Simulation summary

* (111)-oriented BaSrNbSiO6 surface [F-43m, #216]: PBEsol E_surf 0.5 J/m^2
* RbCu2TaTe4 [Ama2]: AMSET without the carriers' screening of phonons (r²SCAN's bands fitted to HSE06's, with spin-orbit coupling) polar optical phonon (POP) fraction of intrinsic hole scattering at 600 K 98 %, thermoelectric power factor (PF) anisotropy ratio, best/worst axis, with hole doping optimized for the best axis (AMSET, T = 600 K) 4.2, (S²σ)_max for hole doping along the highest-PF axis (AMSET, T = 600 K) 10.1 μW/(cm K²), AMSET electrical conductivity at 600 K for a hole concentration of 10¹⁹ cm⁻³ 11 S/cm, AMSET-calculated mobility at 600 K for a hole concentration of 10¹⁹ cm⁻³ 7 cm2/V·s
* γ-Mg2GeO4: r2SCAN κ_lat along the a axis at 300 K from the phonon Boltzmann equation in r2SCAN 34.25 W/m·K, BTE-calculated b-direction phonon thermal conductivity κ_ph at 300 K in r2SCAN 34.25 W/m·K, phonon thermal conductivity along the c axis at 300 K from r2SCAN Boltzmann transport calculations 34.25 W/m·K, κ-weighted median phonon MFP (r2SCAN, BTE, 300 K) 116.6 nm, direction-averaged phonon thermal conductivity of the isotopically pure crystal at 300 K from the Boltzmann transport equation with r2SCAN 35.78 W/m·K, r2SCAN BTE 4ph share of heat-carrying phonon scattering at T = 300 K 2.6 %
* wurtzite GaP: HSE06 a-axis lattice thermal conductivity at 300 K (BTE, HSE06) 116.26 W/m·K, κ_ph,b (300 K, HSE06 BTE) 116.26 W/m·K, κ_L,c (300 K, BTE, HSE06) 109.28 W/m·K, HSE06 BTE mean free path Λ_50 at 50% thermal conductivity accumulation at 300 K 1182.2 nm, direction-averaged LTC in the isotopically pure limit at 300 K (phonon BTE at the HSE06 level) 125.85 W/m·K, Γ_4ph/Γ_total of heat-carrying modes (300 K, BTE, HSE06) 19.6 % [measured: GaP (F-43m): thermal conductivity 0.77 W/(cm K), or 77 W/(m K) (300 K, n-type); GaP (zincblende, F-43m): thermal conductivity 77 W/(m K) (298 K)]
* Pd5B2 [C2/c, #15]: r2SCAN theoretical band-gap energy 0.0 eV [measured: band gap 0 eV (metallic, no gap)]
* Tl6Te3S [C2/m, #12]: r²SCAN+rVV10 modulus of rigidity (G) 8 GPa, Young's modulus E 21 GPa
* AgCd2AlSe4 [I-42m], temperature: 300, carriers: holes, doping: 19: r2SCAN thermoelectric power factor (PF) anisotropy ratio, best/worst axis, with hole doping optimized for the best axis (AMSET, T = 300 K) 2.1, dimensionless figure of merit at 300 K, optimized over hole concentration, for an assumed phonon thermal conductivity 0.24, hole deformation potential 1.4 eV, ε_∞ (AMSET input) 6.3, static permittivity entered in the AMSET transport calculation 9.5
* CuTi2O5 [C2/c, #15]: Boltzmann equation in r²SCAN+U (remark: without scattering by spins) κ_L,max/κ_L,min at 300 K from the r²SCAN+U phonon BTE 1.40, lattice thermal conductivity along the least conductive direction at 300 K (BTE, r2SCAN+U) 4.78 W/m·K, average lattice thermal conductivity at 300 K from the Boltzmann transport equation with r2SCAN+U 5.45 W/m·K, κ_l,avg at T = 300 K and grain size d = 20 nm from r²SCAN+U 3.29 W/m·K
* Hf6PtC4 [Cmcm, #63]: Boltzmann equation in r²SCAN mean fractional phonon linewidth ⟨Γ/ω⟩ at T = 300 K from r²SCAN 0.4 %
* BiAlTeO6 [P312, #149]: r2SCAN modulus of rigidity (G) 77 GPa, Young's modulus E 199 GPa
* CuHgSI [Pna2_1, #33]: an optimally tuned hybrid with spin-orbit coupling theoretical band-gap energy 1.9 eV
* Sc5O6 [C2/m], spin-orbit: if heavy: isotropic Eliashberg theory in r²SCAN r2SCAN superconducting transition temperature from isotropic Eliashberg theory including any spin-orbit correction 0.5 K
* Sr4Te3 [R-3m]: r2SCAN cell volume per atom 41 Å^3/atom
* Ti2TaC3 [Pnma, #62]: r2SCAN theoretical density 8.25 g cm⁻³, energy relative to the most stable decomposition products -2 meV atom⁻¹, atomization energy per atom 7.64 eV/atom, density of states at the Fermi energy 0.25 per eV per atom
* Ti4ZnO2 [Cmcm, #63]: r2SCAN E_form -1.7 eV/atom
* CsTe4Se2 [P1, #1]: perturbation theory (r²SCAN) ε_∞ (AMSET input) 10.3